Computed values

In(110) on a CaSc2O4(001) substrate was studied in r²SCAN+rVV10 with HSE06 band edges (remark: this method failed a lab check: a barrier's change between two metals on one substrate), where its n-type Schottky barrier height equals 1.66 eV and its p-type Schottky barrier height equals 3.53 eV.
Within r²SCAN+rVV10 with HSE06 band edges, Pt(111) on a Sr2PdO3(001) substrate, lattice match 2 (remark: this method failed a lab check: a barrier's change between two metals on one substrate) is found to have an n-type Schottky barrier height of 1.03 eV and a p-type Schottky barrier height of 1.00 eV.
Within r²SCAN+rVV10 with HSE06 band edges, CoPt(001) on a SrBi2Ta2O9(100) substrate (remark: this method failed a lab check: a barrier's change between two metals on one substrate) is found to have an n-type Schottky barrier height of 0.803 eV and a p-type Schottky barrier height of 2.93 eV.
LaRh2(100) on an AlGa3N4(010) [wurtzite (11-20)] substrate was studied in r²SCAN+rVV10 with HSE06 band edges (remark: this method failed a lab check: a barrier's change between two metals on one substrate), where its n-type Schottky barrier height equals 1.68 eV and its p-type Schottky barrier height equals 2.06 eV.
When Cu on ZnO is measured, the Schottky barrier for electrons is 0.45 eV (300 K, n-type, highest reported value). Within r²SCAN+rVV10 with HSE06 band edges, Cu(001) on a ZnO(10−10) substrate is found to have an n-type Schottky barrier height of 0.257 eV.
Within r²SCAN+rVV10 with HSE06 band edges, Cmcm ScGe2(010) on R3m GeTe(11-20) (remark: this method failed a lab check: a barrier's change between two metals on one substrate) is found to have an n-type Schottky barrier height of 0.476 eV.
Within r²SCAN+rVV10 with HSE06 band edges, P6/mmm HfB2(11-20) on P-3m1 SrMg2As2(10-11) (remark: this method failed a lab check: a barrier's change between two metals on one substrate) is found to have an n-type Schottky barrier height of 0.591 eV and a p-type Schottky barrier height of 1.27 eV.
IrO2(100) on a NdScO3(100) substrate was studied in r²SCAN+rVV10 with HSE06 band edges (remark: this method failed a lab check: a barrier's change between two metals on one substrate; 4f levels left out), where its n-type Schottky barrier height equals 3.34 eV and its p-type Schottky barrier height equals 2.78 eV.